InSn4 in #65 (wavelength: 532, thickness: 10) was studied in DFT-PBEsol, where its yellowness b* equals -2, its chroma C* equals 2, its share of sunlight that a flat surface absorbs equals 13 %, its transmittance of daylight through a film 10 nm thick equals 12 %, its width of the hyperbolic range of photon energy equals 0.00 eV and its contrast of the reflectance between polarisations at 532 nm equals 5 points.